DFT results

At the HSE06 level, the (11-20) surface of CuPt-ordered In2PAs (space group R3m) (8.4 Å film) shows an electron affinity (EA) of 3.7 eV. According to optB86b-vdW, a slab model of the (001) surface of intermetallic NiCu6 (~8 Å thick ({311} of the parent cubic lattice), outermost Cu replaced by Ru) has an E_vac − EF of 5.0 eV.